Calculated properties

1. Hf2SiGeO8 [P-1]: SevenNet-0 (machine-learned potential) modulus of rigidity (Hill average) 105.7 GPa, Hill-averaged Young's modulus 271.5 GPa, Γ-point frequency of the computational cell's topmost phonon branch 791.4 cm-1, Si3GeO8–Hf3GeO8 mixing energy (C2/m endmembers as reference) 61.87 meV/atom, ν_H 0.285, longitudinal wave velocity of the polycrystalline aggregate 6.799 km s⁻¹
2. Sn2SeTe [R-3m], (11-20) surface, 6.5 Å film: LAK workfunction 4.27 eV
3. GeSi5N8 [I-4], point defect Vac_N^{0} (next to 3 Si), 28-atom simulation cell: r²SCAN total magnetic moment per cell 1 Bohr magnetons, largest local spin magnetic moment μ_spin 0.217 Bohr magnetons
4. t-HfO2, (1 0 0) facet, thickness t = 8.8 Å: HSE06@PBE calculated E_g 4.91 eV [measured: bulk HfO2 (monoclinic, P21/c): band gap = 5.7 eV]
5. BaCaF4 [R-3m], (11-20) facet, thickness t = 8.3 Å: GGA-PBEsol electron affinity χ 0.83 eV
6. CuInSe2 [R3m], (11-20) facet, thickness t = 4.1 Å: r²SCAN electron affinity χ 3.88 eV [measured: CuInSe2 (I-42d): electron affinity = 4.58 eV]
7. Ge3Si [Imm2], (0 1 0) facet, slab thickness 6.5 Å, H-passivated: GGA-PBE electron affinity χ 3.60 eV
8. zinc-blende AlP [F-43m]: LAK atomic volume 20.8 Å³ per atom
9. Nb3S4 [P63/m], point defect Nb_i^{0}, supercell of 28 atoms, under niobium-rich conditions: PET-MAD-S 1.6 (machine-learned potential) energy of formation 2.25 eV
10. TiSTe [P3m1], sheet, 3 layers: r²SCAN (remark: doubtful) density of electronic states g(E) within roughly 0.2 eV on either side of the Fermi level 0.316 states/eV per atom
11. corundum V2O3 [R-3c]: GGA-PBE largest local spin magnetic moment μ_spin 1.200 Bohr magnetons [measured: ordered moment = 1.2 μB (for V)]
12. W2MoCrN4 [P-3m1], point defect Ni_Cr, on 1 of 4 sublattice sites: vdW-DF-cx (remark: doubtful: it includes the strain energy of another functional's geometry) substitutional energy 1.30 eV
13. SiC [P63/mmc], (10-10) surface, 12.4 Å film: SCAN calculated E_g 0.00 eV [measured: bulk SiC (6H): band gap = 3.0 eV (indirect, approximate)]
14. AgCu3O2 [Cmce], (1 1 0) facet, thickness t = 8.8 Å: GGA-PBEsol (remark: doubtful: the cells may differ in a second way, such as a distortion that only some of them made, so their differences needn't come from the stated change) ionization potential (IP) 5.32 eV
15. Ti3NbSi8 [Amm2], point defect As_Si (next to 2 Nb, 4 Si and 2 Ti), dopant: As, 6.25%: GGA-PBEsol length of lattice vector a 7.168 angstrom, cell length b 3.532 angstrom, c lattice constant 13.52 angstrom, average distance from the dopant site to its 8 nearest neighbors 2.625 angstrom, relative change in mean atomic volume 1.216 %
16. TaSiC2 [P63mc], neutral Li interstitial, 32-atom cell: GGA-PBE density of electronic states g(E) within roughly 0.4 eV on either side of the Fermi level 0.355 states/eV per atom
17. In2S2Se [Cc], point defect Br_S (site 2 of 2), dopant: Br, 25%: RPBE (remark: doubtful) density of electronic states g(E) within roughly 0.4 eV on either side of the Fermi level 0.314 states/eV per atom
18. fcc Ti: GGA-PBE density of electronic states g(E) within roughly 0.2 eV on either side of the Fermi level 1.631 states/eV per atom, Fermi velocity averaged over the Fermi surface 3.579 10⁵ m/s
19. beta-NaS [P63/mmc], (11-20) facet, thickness t = 4.5 Å: GGA-PBEsol ionization potential (IP) 3.73 eV
20. matlockite-type SrFCl [P4/nmm], (100) surface, 10.4 Å film: r²SCAN+D3(BJ)-ATM+SOC electron affinity χ 0.95 eV
21. GaAl2N3 [P-3m1], (11-20) surface, 8.7 Å film: r²SCAN electron affinity χ 3.96 eV
22. SrCu2Sb2 [P4/nmm], (1 0 0) facet, thickness t = 11.3 Å: LDA (remark: doubtful: it includes the strain energy of another functional's geometry) E_surf 0.79 J/m²
23. antifluorite Na2S [Fm-3m], neutral S interstitial, 48-atom cell, Na-rich: GGA-PBE energy of formation 4.10 eV
24. TaS2, point defect Fe_Ta in a sheet, on 1 of 12 sublattice sites: r²SCAN (remark: doubtful) density of electronic states g(E) within roughly 0.4 eV on either side of the Fermi level 0.296 states/eV per atom